Computed values

- YNiC2 (Amm2), r2SCAN structure, axes a < b < c: LAK (remark: the lattice has imaginary phonons at 295 K in one or more functionals) product ρλ of resistivity and mean free path (constant mean free path, along a) 10.2 ×10⁻¹⁶ Ω m², product ρλ of resistivity and mean free path (constant mean free path, along b) 34.1 ×10⁻¹⁶ Ω m², product ρλ of resistivity and mean free path (constant mean free path, along c) 70.3 ×10⁻¹⁶ Ω m², product ρλ of resistivity and mean free path (constant mean free path, from the conductivity's mean over directions) 21.2 ×10⁻¹⁶ Ω m²
- trigonal SrAl2Ge2 (P-3m1), geometry optimized at the r²SCAN level: r2SCAN (remark: its Fermi surface is small, so slight doping could change this greatly; it has a gap, or nearly one, in some functional, so may be no metal) product ρλ of resistivity and mean free path (constant mean free path, along a) 211 ×10⁻¹⁶ Ω m², product ρλ of resistivity and mean free path (constant mean free path, along c) 604 ×10⁻¹⁶ Ω m², product ρλ of resistivity and mean free path (constant mean free path, from the conductivity's mean over directions) 269 ×10⁻¹⁶ Ω m²